{"formula": "K2S2O4ClF", "sg": "Pm", "xc": "PBEsol", "remark": "doubtful", "CBM effective mass [m_0]": 0.48}